Computed values

La2Pd4InP3 (space group P-4m2) by DFT (r2SCAN) => states at the Fermi level per eV per atom of its element (La 5d) 0.27, states at the Fermi level per eV per atom of its element (La 4f) 0.062, states at the Fermi level per eV per atom of its element (Pd 4d) 0.23, states at the Fermi level per eV per atom of its element (In 5s) 0.070, states at the Fermi level per eV per atom of its element (In 5p) 0.26, states at the Fermi level per eV per atom of its element (P 3p) 0.28
LiLa2ReO6 (space group P21/c) by DFT (r2SCAN) => largest spin moment within a sphere 0.85 μB, best other order less best altermagnet -10 meV per magnetic atom